Simulation summary

Within r2SCAN, monoclinic Ag₂As₂AuK₃ in C2/m is found to have a formation energy per atom of -0.50 eV atom⁻¹. O on the N site (next to 3 Mg and 3 Mo) in trigonal MgMo₂N₄Zn in P-3m1 (1 in 16) was studied in HSE06, where its substitution energy E_sub equals -0.72 eV. Within MACE-MPA-0 (machine-learned potential), Zr on the Sc site (site 2 of 3) in orthorhombic Sc₃Se₂ in Pnma (1 in 24) is found to have a substitution energy E_sub of 0.43 eV. Within r2SCAN+rVV10+SOC, Zr5Sn3C in P63/mcm is found to have a density of electronic states g(E) within roughly 0.4 eV on either side of the Fermi level of 0.520 states/eV per atom. Within r2SCAN+D3(BJ), a sheet of NbSn3S8 in P2/m (1 layer) is found to have an average nearest-neighbour interatomic distance of 2.522 Å, a thickness t measured between outermost atomic centres of 3.032 Å, a lattice parameter a of 3.580 Å and a lattice parameter b of 12.82 Å. Within r2SCAN, orthorhombic BeSe₂Zn in Pmn2₁ is found to have an atomic volume of 19.8 A^3/atom. rhombohedral AuBi₂Cs₃Rb₂ in R-3m was studied in HSE06, where its calculated band gap equals 0.97 eV. Within HSE06+D3(BJ), Cl on the S site (site 2 of 3) in monoclinic Pt₂S₃Se₅V₂ in Cm (1 in 6) (remark: doubtful: it includes the strain energy of another functional's geometry) is found to have a substitution energy E_sub of 0.09 eV.